DFT results

We ran r2SCAN on the Se_O defect in baddeleyite-type hafnia (O site type: 4 × Hf at mean 2.20 Å, spin polarization 0 μB at q = +6 and 1 μB at q = +5, metastable minimum used for q = +6) (remark: it has rearranged away from the named sites; one charge is never the lowest (negative U); an unsure charge correction; one charge would lose its carrier to a band) and found that its mass-weighted displacement ΔQ between charge states +6 and +5 is 8.69 amu^½ Å and its largest atom displacement on changing charge state, +6/+5 is 0.69 Å.
We ran DD-r²SCAN on P on Si's site in HfSiO4 (space group I41/amd) (net spin 1 μB at charge -2 and 0 μB at charge -3) (remark: one charge is never the lowest (negative U); it has rearranged away from the named sites) and found that its mass-weighted displacement ΔQ between charge states -2 and -3 is 9.26 amu^½ Å and its largest atom displacement on changing charge state, -2/-3 is 1.08 Å.
When the Rh_Ga defect in wurtzite gallium(III) nitride (space group P63mc) (N↑ − N↓ equivalent to 0 μB at q = +2 and 1 μB at q = +1) is calculated with r2SCAN, the mass-weighted displacement ΔQ between charge states +2 and +1 is 1.49 amu^½ Å and the largest atom displacement on changing charge state, +2/+1 is 0.13 Å.
When N on Si's site in β-Si3N4 (space group P63/m) (net spin 1 μB at charge 0 and 0 μB at charge -1, in a metastable form at charge 0) is calculated with r2SCAN, the mass-weighted displacement ΔQ between charge states 0 and -1 is 0.93 amu^½ Å and the largest atom displacement on changing charge state, 0/-1 is 0.09 Å.
We ran r2SCAN on the O_i defect in 4H-silicon carbide (overall spin moment 1 μB when the defect charge is -1, 0 μB when it is -2, metastable arrangement when it is -1) (remark: one charge is never the lowest (negative U)) and found that its mass-weighted displacement ΔQ between charge states -1 and -2 is 1.18 amu^½ Å and its largest atom displacement on changing charge state, -1/-2 is 0.14 Å.
When the Pd_Si defect in zinc-blende SiGe (space group F-43m) (chemically ordered alloy, total spin moment of 0 μ_B in the 0 charge state and 1 μ_B in the -1 charge state) is calculated with r2SCAN (remark: the same atoms are lower as another defect; the spin is unsure), the mass-weighted displacement ΔQ between charge states 0 and -1 is 4.48 amu^½ Å and the largest atom displacement on changing charge state, 0/-1 is 0.19 Å.
We ran HSE06 on V_O near the Al2O3/4H-SiC(0001) interface (0.5 Å into the amorphous Al2O3 from interface 2, the C face, (000-1), of 4H-SiC against Al2O3, at a site bonded to 1 Al + 1 C) (remark: one site in one model; not converged with the cell's size; this method missed its lab check; includes rebonding) and found that its mass-weighted displacement ΔQ between charge states 0 and -2 is 14.1 amu^½ Å.
When the Os_Al defect in corundum (aluminum oxide) (N↑ − N↓ equivalent to 1 μB at q = 0 and 0 μB at q = -1) is calculated with HSE06, the mass-weighted displacement ΔQ between charge states 0 and -1 is 1.23 amu^½ Å and the largest atom displacement on changing charge state, 0/-1 is 0.08 Å.